Q: What does DFT (PBEsol) give for Al₂NbNi₂Rh₃ (space group P3m1)?
A: The density of states within about 0.2 eV of the Fermi level is 0.733 states/eV per atom.

Q: What does vdW-DF2 give for Ti3Sn (space group Pmmn) (+2% uniaxial strain along [001], other dimensions held)?
A: The density of states within about 0.2 eV of the Fermi level is 1.182 states/eV per atom.

Q: What does DFT-LDA give for C₁₃H₆F₄O₄S (space group P2₁2₁2₁) (remark: doubtful: it includes the strain energy of another functional's geometry)?
A: The energy of formation is -0.54 eV per atom.

Task: estimate the mBEEF result for CoTa₇ (space group Pm3̄).
Answer: volume 16.7 Å³ per atom

Task: estimate the CHGNet 0.3.0 (machine-learned potential) result for HfScIr2 (space group P42/mmc) (+2.4% uniaxial strain along [100]).
Answer: volume 17.4 Å³ per atom

Task: estimate the DFT (r2SCAN) result for RuTi2NbN4 (space group R3m).
Answer: volume 10.0 Å³ per atom

Task: estimate the hybrid DFT (HSE06) result for Sn4Si3Ge (space group P3m1) (-1.5% biaxial strain in the (0001) plane).
Answer: volume 26.7 Å³ per atom

Q: What does r²SCAN+rVV10 give for Co₄Nb₃Ru₅ (space group Pmmm)?
A: The volume is 13.2 Å³ per atom.